crystal	case	theory	remark	result
cleavage of the Si–Sb bond between SiF3 and SbH2 by OH⁻ (aq), cluster model of antimony-doped Si	3 further explicit waters, etchant at 1 mol/L, associative path	r2SCAN-D4/SMD//B3LYP-D4	this method missed its lab check; in ωB97M-V/SMD it lies below a neighboring minimum, so is no barrier from that side	Gibbs free energy of TS3 (H transfer) relative to the separated reactants at 25 °C -52.9 kJ/mol
Ga-As bond breaking by HF(aq) in GaAs modeled as a Ga(OH)2(H2O)-AsH2 cluster	2 further explicit waters, etchant at 1 mol/L, a path on which the metal first binds the new group	PBE0-D3(BJ)/SMD//B3LYP-D4	this method missed its lab check; in ωB97M-V/SMD it lies below a neighboring minimum, so is no barrier from that side; includes the metal's uptake of water; the metal may hold too few waters	TS3 free energy vs. free reactants (Ga-As bond rupture, 25 °C) 3.1 kJ/mol
oxidation of the In–P bond in the InP cluster model In(OH)2(H2O)-PH2 by H2O2 in aqueous solution	no further explicit waters, etchant at 1 mol/L, multistep oxidation	ωB97M-V/SMD//B3LYP-D4	this method missed its lab check; probably too high, as this functional overestimates saddles with a long O-O bond; includes the metal's uptake of water; the metal may hold too few waters	relative Gibbs free energy G_rel of TS3 versus separated reactants, P-O formation, In-P and O-O bond breaking and H transfer, 25 °C 129.6 kJ/mol
aqueous-phase rupture of the Ti–N linkage in Ti(OH)3-NH2, a molecular model of surface-oxidised titanium nitride, by H2O2 whose O–O bond stays unbroken	3 further explicit waters, etchant at 1 mol/L, a path on which the metal first binds the new group	ωB97M-V/C-PCM//B3LYP-D4	this method missed its lab check; in ωB97M-V/SMD it lies below a neighboring minimum, so is no barrier from that side; includes the metal's uptake of water; the metal may hold too few waters	Gibbs free energy of TS3 (H transfer) relative to the separated reactants at 25 °C -23.5 kJ/mol
the aqueous oxidation of the Ga-Sb bond of Ga(OH)2(H2O)-SbH2 (a cluster model of GaSb) by Br2	3 further explicit waters, etchant at 1 mol/L, multistep oxidation	ωB97M-V/SMD//B3LYP-D4	this method missed its lab check; in ωB97M-V/SMD it lies below a neighboring minimum, so is no barrier from that side; includes the metal's uptake of water; the metal may hold too few waters	TS3 free energy vs. free reactants (Ga-Sb bond rupture, 25 °C) -201.9 kJ/mol
acetic acid-induced Ta–O scission in TaO(OH)2-OTaO(OH)2 (a cluster mimicking Ta2O5) in aqueous medium	3 further explicit waters, etchant at 1 mol/L, a path on which the metal first binds the new group	LC-ωPBE-D3(BJ)/SMD//B3LYP-D4	this method missed its lab check; in ωB97M-V/SMD it lies below a neighboring minimum, so is no barrier from that side; includes the metal's uptake of water; the metal may hold too few waters; forms with a further bridge, which can be much lower, were left out	Gibbs free energy of TS3 (H transfer) relative to the separated reactants at 25 °C -67.6 kJ/mol
aqueous Si-N bond scission in Si(NHSiH3)(OH)2-NHSiH3 (a cluster representing silicon nitride) by HF in the presence of H3O⁺	3 further explicit waters, etchant at 1 mol/L, its parts already together, associative path	r2SCAN-D4/SMD//B3LYP-D4	this method missed its lab check; no saddle was found, so a constrained structure stands in for it	TS3 free energy vs. free reactants (Si-N bond rupture, 25 °C) -14.3 kJ/mol
wet-etch step in which aqueous F⁻ together with NH4⁺ breaks the Si-N bond of Si(CH2SiH3)(OH)2-NHSiH3 (cluster model for SiCN)	3 further explicit waters, etchant at 1 mol/L, its parts already together, associative path	LC-ωPBE-D3(BJ)/SMD//B3LYP-D4	this method missed its lab check; in ωB97M-V/SMD it lies below a neighboring minimum, so is no barrier from that side	Gibbs free energy of TS3 (H transfer) relative to the separated reactants at 25 °C 33.9 kJ/mol; fourth transition-state free energy with respect to infinitely separated reactants (silicon–nitrogen bond cleavage, 25 °C) 39.2 kJ/mol
Ge–O bond cleavage in Ge(OH)3-OGe(OH)3 (a cluster model of GeO2) by HF2⁻ in aqueous solution	6 further explicit waters, etchant at 1 mol/L, associative path	LC-ωPBE-D3(BJ)/SMD//B3LYP-D4	this method missed its lab check; in ωB97M-V/SMD it lies below a neighboring minimum, so is no barrier from that side; the vibrations don't confirm a saddle	TS3 free energy vs. free reactants (Ge-O bond rupture, 25 °C) 15.1 kJ/mol
NH3-promoted hydrolytic Si-H bond rupture in the SiH(GeH3)2-H cluster of SiGe in water	3 further explicit waters, etchant at 1 mol/L, associative path	LC-ωPBE-D3(BJ)/SMD//B3LYP-D4	this method missed its lab check; in ωB97M-V/SMD it lies below a neighboring minimum, so is no barrier from that side	Gibbs free energy of TS3 (H transfer) relative to the separated reactants at 25 °C 97.6 kJ/mol
aqueous Si(OSiH3)2(OH)-OSiH3 + H3PO4 + H3O⁺ reaction (Si–O cleavage, SiO2 cluster model)	3 further explicit waters, etchant at 1 mol/L, its parts already together, associative path	LC-ωPBE-D3(BJ)/SMD//B3LYP-D4	this method missed its lab check; in ωB97M-V/SMD it lies below a neighboring minimum, so is no barrier from that side	TS3 free energy vs. free reactants (Si-O bond rupture, 25 °C) 67.0 kJ/mol
Si-O bond-breaking step in wet etching of SiO2 (modeled by the Si(OSiH3)(OH)2-OSiH3 cluster) by liquid water	4 further explicit waters, in pure water, associative path	LC-ωPBE-D3(BJ)/SMD//B3LYP-D4	this method missed its lab check; in ωB97M-V/SMD it lies below a neighboring minimum, so is no barrier from that side	Gibbs free energy of TS3 (H transfer) relative to the separated reactants at 25 °C 74.5 kJ/mol